formula	space group	theory	Curie-Weiss temperature θCW [K]
tetragonal CaMnSi	No. 129	r2SCAN	-1870
trigonal VCrP2	No. 164	r2SCAN	-10
hexagonal CuAuO2	No. 194	r2SCAN	245
orthorhombic W2FeB2	No. 71	r2SCAN	183